Computed values

[HSE06 ΔSCF] a-ZrO2/a-SiO2 stack, O atom (bonded to 2 Si at 1.62 to 1.63 Å and 1 Zr at 2.73 Å; 3.8 Å from the defect's centre; 0.7 Å into the amorphous SiO2 from the interface) at interstitial H (charge -1; 0.4 Å into the amorphous SiO2 from the interface) in a stack (remark: atoms' shifts narrowly missed their lab check; one small model of the interface; includes a wider rearrangement of the stack; includes this model's interface dipole): core-level O 1s binding-energy shift (relative to the mean line inside the amorphous ZrO2 without the defect) = 1.58 eV